| Compound | System | Method | Remark | Result |
|---|---|---|---|---|
| adsorbed C2H4 on Al-terminated Ni2Al3(10-11) | - | RPBE//rev-vdW-DF2 | the same calculation in rev-vdW-DF2 missed its lab check on binding energies | adsorption free energy in the harmonic approximation at 200 °C and 10 Pa 0.04 eV; adsorption free energy in the harmonic approximation at 300 °C and 10 Pa 0.29 eV; adsorption free energy in the harmonic approximation at 400 °C and 10 Pa 0.53 eV |
| Ru(Me-amd)2(CO)2 adsorbed on Al-terminated RuAl(100) | Me-amd: N,N'-dimethylacetamidinate | r²SCAN+rVV10//rev-vdW-DF2 | the same calculation in rev-vdW-DF2 missed its lab check on binding energies | adsorption free energy in the harmonic approximation at 300 °C and 10 Pa -0.13 eV; adsorption free energy in the harmonic approximation at 400 °C and 10 Pa 0.24 eV |
| cyclo[CH2CH2CH2CH2CH2CH2] adsorbate on Si-terminated C49-TiSi2(021), Miller indices for a < c < b | - | rev-vdW-DF2 | this method missed its lab check on binding energies | adsorption free energy in the harmonic approximation at 200 °C and 10 Pa 0.70 eV; adsorption free energy in the harmonic approximation at 300 °C and 10 Pa 0.92 eV; adsorption free energy in the harmonic approximation at 400 °C and 10 Pa 1.13 eV |
| Hf(CH3O)(MeCp)2(CH3) adsorbed on Hf/N-terminated HfN(100) | - | optB88-vdW//rev-vdW-DF2 | the same calculation in rev-vdW-DF2 missed its lab check on binding energies | adsorption free energy in the harmonic approximation at 200 °C and 10 Pa -1.01 eV; adsorption free energy in the harmonic approximation at 300 °C and 10 Pa -0.69 eV; adsorption free energy in the harmonic approximation at 400 °C and 10 Pa -0.37 eV |
| Al(MeCp) adsorbed on Al-terminated D023-ZrAl3(110) | - | rev-vdW-DF2 | this method missed its lab check on binding energies | adsorption free energy in the harmonic approximation at 200 °C and 10 Pa -0.58 eV; adsorption free energy in the harmonic approximation at 300 °C and 10 Pa -0.32 eV; adsorption free energy in the harmonic approximation at 400 °C and 10 Pa -0.06 eV |
| adsorbed Al(CH3)ClI on the Al/Cu-terminated (001) facet of the η2 phase of CuAl (lattice parameters a > c > b) | - | optB88-vdW//rev-vdW-DF2 | the same calculation in rev-vdW-DF2 missed its lab check on binding energies | adsorption free energy in the harmonic approximation at 200 °C and 10 Pa -0.83 eV; adsorption free energy in the harmonic approximation at 300 °C and 10 Pa -0.55 eV; adsorption free energy in the harmonic approximation at 400 °C and 10 Pa -0.28 eV |
| Al(acac)Cl2 adsorbed on Al/Cu-terminated θ-CuAl2(101) | acac: acetylacetonate | r²SCAN+rVV10//rev-vdW-DF2 | the same calculation in rev-vdW-DF2 missed its lab check on binding energies; some starts fell apart, so it may be short-lived | adsorption free energy in the harmonic approximation at 200 °C and 10 Pa 0.28 eV; adsorption free energy in the harmonic approximation at 300 °C and 10 Pa 0.60 eV; adsorption free energy in the harmonic approximation at 400 °C and 10 Pa 0.91 eV |
| adsorbed H2O on Al-terminated NiAl(100) | - | rev-vdW-DF2 | this method missed its lab check on binding energies | adsorption free energy in the harmonic approximation at 200 °C and 10 Pa 0.23 eV; adsorption free energy in the harmonic approximation at 300 °C and 10 Pa 0.45 eV; adsorption free energy in the harmonic approximation at 400 °C and 10 Pa 0.66 eV |
| IrO3/Ir(100) | - | RPBE//rev-vdW-DF2 | the same calculation in rev-vdW-DF2 missed its lab check on binding energies; some starts fell apart, so it may be short-lived | adsorption free energy in the harmonic approximation at 200 °C and 10 Pa -0.99 eV; adsorption free energy in the harmonic approximation at 300 °C and 10 Pa -0.69 eV; adsorption free energy in the harmonic approximation at 400 °C and 10 Pa -0.40 eV |
| Co(tmeda)Cl2 adsorbed on Si-terminated CoSi2(111) | tmeda: tetramethylethylenediamine | optB88-vdW//rev-vdW-DF2 | the same calculation in rev-vdW-DF2 missed its lab check on binding energies; some starts fell apart, so it may be short-lived | adsorption free energy in the harmonic approximation at 200 °C and 10 Pa -0.82 eV; adsorption free energy in the harmonic approximation at 300 °C and 10 Pa -0.51 eV; adsorption free energy in the harmonic approximation at 400 °C and 10 Pa -0.21 eV |
| SiH3F adsorbed on Si-terminated HfSi(210) (axes b < c < a) | - | rev-vdW-DF2 | this method missed its lab check on binding energies | adsorption free energy in the harmonic approximation at 200 °C and 10 Pa -0.16 eV; adsorption free energy in the harmonic approximation at 300 °C and 10 Pa 0.09 eV; adsorption free energy in the harmonic approximation at 400 °C and 10 Pa 0.34 eV |
| MoCl4 surface species on tetragonal MoSi2(110) with Mo and Si in the outermost layer | - | rev-vdW-DF2 | this method missed its lab check on binding energies | adsorption free energy in the harmonic approximation at 200 °C and 10 Pa -3.60 eV; adsorption free energy in the harmonic approximation at 300 °C and 10 Pa -3.31 eV; adsorption free energy in the harmonic approximation at 400 °C and 10 Pa -3.02 eV |
| SiBr2 on the Sc/Si-terminated ScSi(010) surface (c < a < b setting) | - | optB88-vdW//rev-vdW-DF2 | the same calculation in rev-vdW-DF2 missed its lab check on binding energies | adsorption free energy in the harmonic approximation at 200 °C and 10 Pa -2.19 eV; adsorption free energy in the harmonic approximation at 300 °C and 10 Pa -1.94 eV; adsorption free energy in the harmonic approximation at 400 °C and 10 Pa -1.69 eV |
| SiCl3F adsorbate on the Si/Ti-terminated Ti5Si3(0001) facet | - | RPBE//rev-vdW-DF2 | the same calculation in rev-vdW-DF2 missed its lab check on binding energies; the program warned about an electronic state | adsorption free energy in the harmonic approximation at 200 °C and 10 Pa 0.24 eV; adsorption free energy in the harmonic approximation at 300 °C and 10 Pa 0.49 eV; adsorption free energy in the harmonic approximation at 400 °C and 10 Pa 0.74 eV |
| cyclo[C(CHCH3)CHCHCHCH]* on NiSi(010), mixed Ni/Si termination, indexed with b < a < c | - | rev-vdW-DF2 | this method missed its lab check on binding energies | adsorption free energy in the harmonic approximation at 200 °C and 10 Pa -1.59 eV; adsorption free energy in the harmonic approximation at 300 °C and 10 Pa -1.27 eV; adsorption free energy in the harmonic approximation at 400 °C and 10 Pa -0.96 eV |
| ZrCp2Cl2 adsorbed on Si-terminated ZrSi2(021) (axes c < a < b) | - | r²SCAN+rVV10//rev-vdW-DF2 | the same calculation in rev-vdW-DF2 missed its lab check on binding energies | adsorption free energy in the harmonic approximation at 200 °C and 10 Pa 0.32 eV; adsorption free energy in the harmonic approximation at 300 °C and 10 Pa 0.61 eV; adsorption free energy in the harmonic approximation at 400 °C and 10 Pa 0.89 eV |
| Zn(C2H5)2/Pt(111) | - | r²SCAN+rVV10//rev-vdW-DF2 | the same calculation in rev-vdW-DF2 missed its lab check on binding energies; some starts fell apart, so it may be short-lived | adsorption free energy in the harmonic approximation at 200 °C and 10 Pa -0.71 eV; adsorption free energy in the harmonic approximation at 300 °C and 10 Pa -0.47 eV; adsorption free energy in the harmonic approximation at 400 °C and 10 Pa -0.22 eV |
| Al(C2H5)2Cl adsorbate on the Al/Sc-terminated Al3Sc(111) facet | - | optB88-vdW//rev-vdW-DF2 | the same calculation in rev-vdW-DF2 missed its lab check on binding energies | adsorption free energy in the harmonic approximation at 300 °C and 10 Pa -0.18 eV; adsorption free energy in the harmonic approximation at 400 °C and 10 Pa 0.09 eV |
| Ti(CH3)2Cp2 adsorbed on N/Ti-terminated TiN(100) | - | r²SCAN+rVV10//rev-vdW-DF2 | the same calculation in rev-vdW-DF2 missed its lab check on binding energies | adsorption free energy in the harmonic approximation at 200 °C and 10 Pa 0.25 eV; adsorption free energy in the harmonic approximation at 300 °C and 10 Pa 0.52 eV; adsorption free energy in the harmonic approximation at 400 °C and 10 Pa 0.78 eV |